Calculated properties

Calculations on Nd replacing Sr in strontium zinc silicate (Sr2ZnSi2O7) (P-42_1m) with r²SCAN with HSE06 band edges (remark: further charges may be stable; 4f levels left out) yield a (+1/0) level relative to the valence band maximum of 5.16 eV and a (+1/0) level's depth below the conduction band minimum of 0.65 eV.
With PBE0, we obtain for a Ta–Y defect pair (Ta_Hf–Y_Zr) in HZO (HfZrO4) (Pc) (ordered alloy) a (+1/0) level relative to the valence band maximum of 0.85 eV and a (0/-1) level relative to the valence band maximum of 5.16 eV.